triclinic Mg₄Si₃GeP₂As₆ [P1, triclinic]
functional: r2SCAN meta-GGA
average volume per atom: 23 Å^3/atom

monoclinic InGaN₂ (indium gallium nitride) [Pm, monoclinic], Si replacing Ga (Si_{Ga}) (site 2 of 3), substitution level 1/6
functional: DFT (PBEsol)
substitution energy E_sub: -0.8 eV